We ran PBEsol ΔSCF on r2SCAN+rVV10 geometries on a C atom (in a molecule with no bond to the surface; bonded to 3 H and C; C-C 1.50 Å; one of 2 alike) of intact adsorbed (2,4-dimethylpentadienyl)(ethylcyclopentadienyl)ruthenium on a-SiO2 with OH coverage of 4.1 nm⁻² (surface coverage 0.69 nm⁻²) (remark: not checked against measurements; one small patch, and a learned potential made the glass; the surface is metastable, as it has a lower form) and found that its core-level C 1s binding-energy shift (relative to C bonded to 3 H and C in gaseous Ru(EtCp)(dmpd), C-C 1.50 Å) is 0.04 eV.